At the HSE06 level, the (11-20) surface of Sr3Ca5 [R-3m] (4.0 Å film) (remark: doubtful: it includes the strain energy of another functional's geometry) shows a surface energy γ of 0.47 J/m².
According to r²SCAN, the (10-11) surface of YTi6Sn4 [R-3m] (14.5 Å film) has a surface energy γ of 1.66 J/m².
At the HSE06 level, the Nb$_3$Ge$_2$(100) surface [No. 127] (6.8 Å thick film) (remark: doubtful: it includes the strain energy of another functional's geometry) shows a surface energy γ of 2.43 J/m².
According to PET-OMat-S (machine-learned potential), the MgCu$_2$In(110) surface [No. 225] (4.4 Å thick film) has a surface energy γ of 0.82 J/m².